DFT results

At the DFT (r2SCAN) level, Mg5S3SeTe (No. 44) (+6.75% shear strain between [100] and [010]) shows a lowest zone-centre optic mode frequency (negative when imaginary) of 49.87 1/cm, a mean high-frequency relative permittivity of 4.183 and an orientationally averaged refractive index in the long-wavelength limit of 2.045.